Simulation summary

We ran r²SCAN on Ga substituting for Pt in rhombohedral Sr$_{3}$CoPtO$_{6}$ (space group No. 167) (1 out of 4) and found that its net μ$_{spin}$ per cell is 13 Bohr magnetons and its maximum local spin moment is 2.725 Bohr magnetons.
We ran PBEsol+DMFT on the (11$\bar{2}$0) rhombohedral NiAgCu$_{2}$ surface (space group No. 166) (film thickness 3.9 Å) and found that its largest long-lived d-shell local moment in the paramagnetic state is 0.608 Bohr magnetons, its highest instantaneous on-site magnetic moment of the d electrons is 1.017 Bohr magnetons and its quasiparticle mass renormalisation is 2.604.
When the (110) tetragonal W$_{2}$IrPt surface (space group No. 123) (film thickness 9.6 Å) is calculated with r2SCAN+rVV10+SOC, the electron work function is 4.9 eV.
When Sc substituting for Ti in tetragonal TiRuPtAl (space group No. 99) (1 out of 8) is calculated with GGA-PBEsol, the D(E) averaged from about 0.4 eV below to about 0.4 eV above E$_{F}$ is 0.509 states/eV per atom.
When a neutral Cu-on-Al antisite in CrCuAl2 (space group P4/mmm) (32-atom cell) is calculated with DFT-LDA, the D(E) averaged from about 0.4 eV below to about 0.4 eV above E$_{F}$ is 0.557 states/eV per atom, the spin polarization near the Fermi level is 7.68 %, the net μ$_{spin}$ per cell is 15.51 Bohr magnetons and the maximum local spin moment is 2.208 Bohr magnetons.
We ran r²SCAN on a neutral Y vacancy defect (3-fold site) in orthorhombic Y$_{5}$Ni$_{2}$As (space group No. 69) (relative to the pure elements, supercell of 32 atoms) and found that its formation energy E$_{f}$ is 1.5 eV.
When Al substituting for B in tetragonal Ni$_{2}$B (space group No. 140) (25% Al-doped) is calculated with HSE (remark: doubtful: the k-mesh, or the interpolation on it, may be too coarse), the D(E) averaged from about 0.4 eV below to about 0.4 eV above E$_{F}$ is 0.365 states/eV per atom.
We ran HSE on the (010) monoclinic InGaS$_{2}$ surface (space group No. 11) (film thickness 5.5 Å) and found that its ionization energy is 5.5 eV.
When the (110) surface of YScAgCu (space group F-43m) (7.2 Å film) is calculated with r²SCAN, the electron work function is 3.4 eV.
We ran HSE on hexagonal Y$_{2}$MnGa$_{3}$ (space group No. 194) and found that its stiffness matrix element C13 is 36.38 GPa, its stiffness matrix element C33 is 158.4 GPa, its stiffness matrix element C44 is 49.42 GPa, its maximum local spin moment is 4.292 Bohr magnetons and its polycrystalline Poisson's ratio ν (Hill average) is 0.216.
We ran WC on the (110) tetragonal Ti$_{2}$TaMn$_{3}$ surface (space group No. 123) (film thickness 4.2 Å) (remark: doubtful: the cells may be in different spin or electronic states, so their differences needn't come from the stated change) and found that its D(E) averaged from about 0.2 eV below to about 0.2 eV above E$_{F}$ is 1.307 states/eV per atom.
When Ru substituting for Sc in wolframite-type ScTaO4 (space group P2/c) (1 in 4) is calculated with HSE, the energy of substitution is 7.6 eV.